Calculated properties

crystal	space group	case	functional	result	experiment
ordered Mg0.25Zn0.75Te	I-42m, tetragonal	-	r²SCAN+rVV10	donor level depth EC − ED (hydrogenic model) 22.1 meV; effective donor Bohr radius aD 34.2 Å; static relative permittivity εr screening a point charge 9.5	-
Al1 Ge3 Y2(100)	Pnma, orthorhombic	-	DFT-r2SCAN	surface energy σ 0.81 J/m2	-
Ag2 Au3 Sr3	Cmcm, orthorhombic	-	r²SCAN+rVV10	formation energy per atom -0.58 eV/atom	-
La2 O4 Zn1	Pnma, orthorhombic	Se interstitial defect	DFT-r2SCAN	interstitial selenium binding energy -1.08 eV; effective volume of one added selenium atom 12.3 Å³; ΔM_tot of the cell on adding one Se atom 0.00 μB	-
InSbTe2	R-3m	-	r²SCAN+rVV10	rigidity modulus 25 GPa; Young's modulus of elasticity 63 GPa	-
wurtzite ZnO	P63mc, hexagonal	-	QSGW	Eg^dir (QSGW) 4.57 eV	band gap = 3.37 eV (wurtzite)
Ag3 Ca3 Cr1 F18 La2	P1, triclinic	-	DFT-r2SCAN	mass per unit volume 5.13 g/cm3; energy above the convex hull of competing phases 72 meV atom⁻¹; cohesive energy Ec 4.96 eV/atom	-
Pb16HfTi15O48	Fm-3m	-	r²SCANh	net spin moment 0.00 Bohr magnetons per atom	-
O8 Sr3 Ta2	I41/a, tetragonal	-	DFT-HSE06	net spin moment 0.00 Bohr magnetons per atom	-
Ca4 Hf1 N4	P-1, triclinic	-	DFT-HSE06	calculated min. direct gap 2.28 eV; calculated band gap with SOC 2.15 eV	-
As1 Ce3 S3(100)	P213, cubic	-	DFT-r2SCAN	molecular NH3 adsorption energy (DFT, r2SCAN) -0.92 eV	-
Al1 Hf2 Nb1	Cmcm, orthorhombic	-	DFT-r2SCAN	E_surf for the lowest-energy termination of the most easily formed face 1.97 J/m2	-